Simulation summary

When cubic CsBaPt4 (space group F-43m) is calculated with PBE, the formation energy from the elements is -0.39 eV atom⁻¹.